First-principles data

crystal & space group & method & result \\
\hline
Au3GaBi2 & I4/mmm, #139 & PBEsol & ΔH_f 0.00 eV/atom \\
ZrAu & P4/nmm & r2SCAN & a 3.540 Å; unit-cell parameter c 6.357 Å; ρ_calc 12.01 g/cc; average nearest-neighbor distance 2.874 Å; average distance from Zr to its 14 nearest neighbors 3.188 Å \\